Simulation summary

cubic CaTlO₃ (Pm3̄m) by MACE-MPA-0 (machine-learned potential) -> cell volume per atom 15.4 A^3/atom
rhombohedral CdLaPd₂ (R3̄m) by vdW-DF-cx -> DOS near EF (about ±0.2 eV) 0.514 states/eV per atom, mean carrier speed at the Fermi energy 5.094 10⁵ m/s
L12 VPt₃, (001)-plane biaxial strain: +2% by PBEsol -> mass density 17.92 g/cm^3, mean nearest-neighbour distance 2.734 Å, shortest V–neighbor distance in the first coordination shell 2.734 Å, distance from vanadium to the furthest atom in its first coordination sphere 2.790 Å, εzz (z normal to the (001) plane) -2.129 %
hexagonal Zr₄RuAlC₂ (P6̄m2), under an applied pressure of 4 GPa by vdW-DF2 -> computed electronic band gap 0.00 eV
tetragonal Mg₃LiHg₂ (P4/mmm) by HSE06 -> computed electronic band gap 0.00 eV
N (P-1), -0.75% uniaxial strain along [010] by rev-vdW-DF2 -> cell volume per atom 20.4 A^3/atom
tetragonal SrNi₂SiGe (I4mm) by HSE06 -> formation energy from the elements -0.50 eV/atom
monoclinic RhNiSi₃Ge (Cm) by LDA (remark: doubtful: the average over energy may be far from the value at the Fermi level itself, and can even change the other way) -> DOS near EF (about ±0.4 eV) 0.277 states/eV per atom
trigonal ordered In₀.₅Ga₀.₅P (P3m1) by optB88-vdW -> lowest zone-centre optic mode frequency (negative when imaginary) 59.04 cm-1
orthorhombic MnRuBi₃ (Cmmm) by r2SCAN -> magnetic moment 0.85 Bohr magnetons per atom
WPd3 (Pm-3n) by PBEsol -> DOS near EF (about ±0.2 eV) 0.338 states/eV per atom, G_Hill 68.29 GPa, aggregate Young's modulus Y (VRH) 187.9 GPa, elastic constant C11 485.9 GPa, elastic constant C12 134.5 GPa, elastic constant C44 31.76 GPa
monoclinic YLuH₂O₂S₂ (Pm), (001)-plane biaxial strain: -1.2% by PBEsol -> mh* (harmonic average over directions) 0.899 m0, optical transition energy (median) 6.496 eV, E_strained − E_unstrained 2.080 meV per atom, mean in-plane normal stress in the tension-positive convention -1.709 GPa
orthorhombic ordered Co₂Si₀.₅Ge₀.₅ (Pmn2₁) by PET-OMat-S (machine-learned potential) -> cell volume per atom 11.1 A^3/atom
monoclinic C₁₃H₁₁Br₂N₂Sb (Cm), (001)-plane biaxial strain: -1% by HSE06 (remark: doubtful: the cell may not be fully relaxed) -> me* 2.97 m0
tetragonal TiCoPtAl (I4̄m2) by HSE06 -> computed electronic band gap 0.00 eV
Y4Co4InGa (C2), no spin by HISS -> cell volume per atom 18.9 A^3/atom